{"formula": "aqueous [Ag(C10H12N2O8)(H2O)]³⁻", "case": "roughly trigonal bipyramidal, singlet, ligand bound by 2 amine N and 2 carboxyl O; ligand, in any protonation state: ethylenediaminetetraacetate", "xc": "ωB97M-V/SMD//B3LYP-D4 with no outer waters", "HOMO level [eV]": -7.961, "ε_LUMO (orbital may be diffuse) [eV]": 0.935, "implicit-solvent free energy of solvation [kJ mol⁻¹]": -1424.9, "μ (center-of-mass origin) [D]": 10.56}